Computed values

## Sc3In2N5(0 1 0) [No. 71], 9.1 Å film
PBEsol results
surface energy: 1.09 J/m²

## fluorite-type cobalt disilicide
LDA results
lattice constant a: 5.286 Å
measured: a = 5.36 Å (fluorite, 298 K)

## Mg2ZnO3(10-10) [No. 164], 10.3 Å film
WC results
ionization energy: 3.81 eV

## Ba2AgSi3 [Fddd]
PET-OMat-S (machine-learned potential) results
formation energy: -0.43 eV per atom

## MgZnO2 [No. 8], neutral O monovacancy (site 5 of 8), 32-atom cell
HSE06 results
computed widest gap near the Fermi level: 2.565 eV
computed gap between filled and empty levels: 2.565 eV
measured: Mg0.5Zn0.5O (alloy): band gap 4.5 eV (film)

## Hg2SiO4 [No. 70], ultrathin sheet, 1 layer
PBE+D3 results
ionization energy: 6.62 eV

## MoGeSi(1 1 0) [No. 107], 11.5 Å film
PBEsol results
work function: 4.27 eV

## RuNiAl3(1 1 0) [No. 107], 4.3 Å film
PET-OMat-S (machine-learned potential) results
surface energy: 1.67 J/m²

## Pt3PdGeSi3 [No. 6], neutral Ge monovacancy, 32-atom cell, from the pure elements
r2SCAN results
remark: doubtful: it includes the strain energy of another functional's geometry
formation energy: 0.35 eV

## TiCo2NiSi2 [No. 26], Al-for-Si substitution (next to 5 Co, 3 Ni, 2 Si and 2 Ti), 12.5% Al
PBE results
density of states within about 0.4 eV of the Fermi level: 0.678 states/eV per atom

## ScGaN2(10-10) [No. 166], 4.5 Å film
LDA results
remark: doubtful: it includes the strain energy of another functional's geometry
surface energy: 2.53 J/m²

## CsRbNaScF6 [F-43m]
LDA results
bulk modulus: 53 GPa

## VNbC2(11-20) [No. 187], 5.9 Å film
PET-OMat-S (machine-learned potential) results
surface energy: 2.34 J/m²

## rock-salt indium(II) telluride(1 1 0), 20.0 Å film
PBE results
density of states within about 0.2 eV of the Fermi level: 0.522 states/eV per atom

## CoAlO3 [No. 148]
PBEsol results
lattice constant a: 4.802 Å
lattice constant c: 12.89 Å
density: 5.180 g/cm³
mean distance to the nearest neighbour: 1.870 Å
shortest distance between two atoms: 1.861 Å

## Y2ScInN4 [No. 12]
r2SCAN+D3(BJ)-ATM results
formation energy: -1.54 eV per atom